Crystal & Space group & Functional & Result \\
\hline
MnTc2N3 & P4/mmm & r²SCAN & B_0 288 GPa \\
LaRhTe & F-43m & r²SCAN & theoretical density 8.00 g/cm3; energy relative to the most stable decomposition products 23 meV atom⁻¹; cohesive energy 5.14 eV atom⁻¹ \\
Sr2LaI7 & P21/m & HSE06 & computed E_g (direct) 3.68 eV \\
NaLi3Mn4F20 & I41/a & r²SCAN+rVV10 & maximum magnetic moment on an individual atom 2.36 μB; saturation magnetic polarisation J_s 0.00 T; E(lowest non-FM order) − E(FM) -5 meV per magnetic atom \\